DFT results

1. [Co(C10H12N2O8)]− in water, octahedral, singlet, ligand bound by 2 amine N and 4 carboxyl O; ligand, in any protonation state: ethylenediaminetetraacetate: B3LYP-D4/C-PCM with no outer waters shortest bond length from Co to the ligand's carboxyl O 1.902 Å, longest bond length from Co to the ligand's carboxyl O 1.935 Å, bond length from Co to the ligand's amine N 1.950 Å